Simulation summary

| Compound | Space group | Case | Method | Result |
|---|---|---|---|---|
| CuHfSc2 | P4/mmm | uniaxial strain ∥ [001]: -1% | GGA-PBEsol | calculated electronic band gap 0.0 eV |
| In4AlSb3As2 | Imm2 | - | HSE06 | volume per atom 31 A^3/atom |